DFT results

compound  symmetry  system  method  remark  result  expt.
ZrSi<sub>2</sub>N<sub>4</sub>  No. 11  -  LAK  -  theoretical band gap 2.47 eV  -
PbSiGe<sub>2</sub>  No. 156  -0.75% uniaxial strain along [0001]  r²SCAN  -  lattice constant a 4.186 Å; lattice constant c 13.76 Å; density 6.052 g/cm³; mean distance to the nearest neighbour 2.495 Å; shortest distance from Si to its first shell of neighbours 2.380 Å; longest distance from Si to its first shell of neighbours 2.685 Å  -
LuAlTa<sub>2</sub>Se<sub>8</sub>  No. 8  -  PET-MAD-S 1.6 (machine-learned potential)  -  energy of formation -0.92 eV/atom  -
Fe3MnPtNi  P4mm  -1.5% biaxial strain in the (001) plane  GGA-PBEsol  doubtful  net moment 0.99 μB/atom  -
W<sub>3</sub>Nb  No. 65  -  GGA-PBEsol  -  bulk modulus 287 GPa  -
SnWO<sub>5</sub>  No. 6  +1% biaxial strain in the (001) plane, other dimensions held  PBE0@PBE  -  theoretical band gap 2.81 eV  -
GaAlNAs  No. 187  -  SevenNet-0 (machine-learned potential)  doubtful: it relaxed to a cell whose proportions differ from the given one's by over 8%; without LO-TO splitting  top optical phonon 425 cm-1  -
RuHfCa2O6  C2/m  -  GGA-PBE  -  mean distance from the Ca site to its 12 nearest neighbours 2.820 Å  -
Hg3S2Se  P3m1  -  MACE-MPA-0+D3(BJ) (machine-learned potential)  without LO-TO splitting  top optical phonon 264 cm-1  -
HfSi<sub>5</sub>N<sub>8</sub>  No. 6  +3.6% biaxial strain in the (001) plane, other dimensions held  GFN1-xTB (tight binding)  -  hole mass (harmonic mean over directions) 2.477 m_e; energy relative to the unstrained cell 34.57 meV/atom; mean in-plane stress, positive in tension 11.94 GPa  -
B2 W<sub>0.5</sub>Mo<sub>0.5</sub>  -  -  GGA-PBEsol  -  volume 15.5 Å³/atom  -
NbRh  No. 51  +2% uniaxial strain along [010], other dimensions held  SCAN  -  density of states within about 0.2 eV of the Fermi level 0.968 states/eV per atom; mean Fermi velocity 4.005 10⁵ m/s  -
Al<sub>2</sub>TaPO<sub>8</sub>  No. 3  -  GGA-PBE  -  mean electron mass 1.02 m_e  -
TiCoAl<sub>2</sub>  No. 156  -  GGA-PBE  -  resistivity times mean free path, ρλ (mean over directions) 19.80 10⁻¹⁶ Ω m²; resistivity times mean free path, ρλ (in the basal plane) 19.78 10⁻¹⁶ Ω m²; resistivity times mean free path, ρλ (along c) 19.86 10⁻¹⁶ Ω m²  -
S (sulfur)  No. 154  -  GGA-PBEsol  -  bulk modulus 13 GPa  S (orthorhombic, Fddd): bulk modulus = 7.61 GPa
MoVP<sub>2</sub>I<sub>2</sub>  No. 187  -  DFT-LDA  doubtful  volume 21.7 Å³/atom  -